WPt₆In [P4/mmm, no. 123]; DFT-r2SCAN; permittivity at 633 nm (ε1): 12; permittivity at 633 nm (ε2): 39